{"formula": "Ba3Lu2O5Cl2", "sg": "I4/mmm", "xc": "r2SCAN", "bulk modulus K [GPa]": 73}
{"formula": "HfNi10ZnAl8", "sg": "I4/m", "xc": "r2SCAN", "bulk modulus K [GPa]": 173}
{"formula": "LiAlSiTe4", "sg": "I-4", "xc": "r²SCAN+rVV10", "bulk modulus K [GPa]": 25}
{"formula": "Na2ZnGeO4", "sg": "I-4", "xc": "r2SCAN", "bulk modulus K [GPa]": 70}
{"formula": "YTeCl", "sg": "Pnma", "xc": "r²SCAN+rVV10", "bulk modulus K [GPa]": 32}
{"formula": "PtHfO4", "sg": "Cmmm", "xc": "r2SCAN", "bulk modulus K [GPa]": 243}
{"formula": "Ni3GeN", "sg": "Pm-3m", "xc": "r2SCAN", "bulk modulus K [GPa]": 201}
{"formula": "K3Li4Ba4Zn4InF24", "sg": "P-43m", "xc": "r2SCAN", "bulk modulus K [GPa]": 71}
{"formula": "Rh2SbTe3", "sg": "Pc", "xc": "r2SCAN", "bulk modulus K [GPa]": 106}
{"formula": "Bi4AuTe3", "sg": "R-3m", "xc": "r²SCAN+D4", "bulk modulus K [GPa]": 33}
{"formula": "ThMn26Co27", "sg": "Pm-3m", "xc": "r2SCAN", "bulk modulus K [GPa]": 194}
{"formula": "Ca2PbZrSi2O10", "sg": "P-1", "xc": "r2SCAN", "bulk modulus K [GPa]": 116}
{"formula": "ThOS", "sg": "P2_13", "measured": "ThOS (P4/nmm): bulk modulus = 201 GPa", "xc": "r²SCAN+rVV10", "bulk modulus K [GPa]": 114}
{"formula": "RhRu3Te8", "sg": "R-3", "xc": "r2SCAN", "bulk modulus K [GPa]": 114}
{"formula": "SmZnAsO", "sg": "R-3m", "xc": "r2SCAN", "bulk modulus K [GPa]": 98}
{"formula": "Na3LiW2Mo4Se8", "sg": "P-1", "xc": "r2SCAN", "bulk modulus K [GPa]": 46}